According to PBEsol, Ni3Sb4 in #12 has a shortest interatomic distance of 2.539 Å. At the PBE level, MoNW in #10 shows a shortest interatomic distance of 2.147 Å.